| Crystal | Symmetry | Method | Real part of the dielectric function at 633 nm | Imaginary permittivity ε″ at 633 nm |
|---|---|---|---|---|
| ordered W0.5Mo0.5Ni | #6 | r²SCAN | 4.8 | 30 |
| ordered Hf0.5Ti0.5Rh | #225 | r²SCAN | -0.31 | 7.8 |
| Ag5CuSe4 | Immm | r²SCAN | 5.9 | 3.5 |
| BaSr2Ni | #63 | r2SCAN+rVV10 | -5.7 | 12 |
| LaInGe2 | #105 | r²SCAN | 2.1 | 24 |
| Y2Pt4Ga3 | #64 | r²SCAN | -1.4 | 17 |
| In4SnBi | #59 | r²SCAN | -35 | 23 |
| MgPd4Ag3 | I4/mmm | r²SCAN | -6.2 | 17 |
| CaLaPd5Ga2 | #123 | r²SCAN | 2.4 | 17 |
| Co2RhGa3 | #123 | r²SCAN | 1.5 | 19 |
| Nb2RhTe6 | #12 | r2SCAN+rVV10 | 5.4 | 11 |
| Ba2Au7Al12 | #174 | r²SCAN | -7.2 | 24 |
| RhPt5In2 | #55 | r²SCAN | -0.36 | 39 |
| TiRhPtAl | #119 | r²SCAN | 18 | 25 |
| Sr3ScTi2O9 | #164 | r²SCAN | 3.9 | 0.05 |
| Zr4Rh | #87 | r²SCAN | -5.6 | 22 |
| Pd5AlSb | #123 | r²SCAN | -7.7 | 16 |
| Y3MgIn3Te8 | #166 | r2SCAN+rVV10 | 11 | 4.5 |
| WPt5 | Cmmm | r²SCAN | 0.12 | 48 |
| Y6Ge2BiSe3 | #12 | r2SCAN+rVV10 | 6.5 | 9.9 |
| IrSb | #194 | r²SCAN | -6.3 | 13 |
| Sc3IrGaAl2Ge2 | Amm2 | r²SCAN | 14 | 19 |
| Sc6Zn23Si | #225 | r²SCAN | -4.3 | 23 |
| La3NiPd2 | #11 | r²SCAN | -3.2 | 20 |
| Zr2In5 | #127 | r²SCAN | 1.2 | 21 |
| Zr6PtBi | #200 | r²SCAN | -18 | 26 |
| Sr2Mg3Ag2 | #12 | r²SCAN | -12 | 11 |
| BaGaSn | #156 | r²SCAN | 2.3 | 19 |
| Ag3ZnAl6 | #164 | r²SCAN | -34 | 26 |
| Sc2ZrIr9 | #123 | r²SCAN | -6.4 | 28 |
| Sc3Zr2 | C2/c | r²SCAN | 1.6 | 26 |
| BaPdIn | #57 | r²SCAN | -7.8 | 17 |